Simulation summary

1. LiBeSb (P63mc): HSE06 theoretical minimum direct energy gap 1.77 eV, bandgap calculated with spin–orbit coupling (SOC) 1.13 eV, theoretical Eg^dir (with SOC) 1.56 eV
2. Ca4SbBr5 (C2/m): HSE06 theoretical minimum direct energy gap 2.06 eV, bandgap calculated with spin–orbit coupling (SOC) 1.97 eV, theoretical Eg^dir (with SOC) 2.02 eV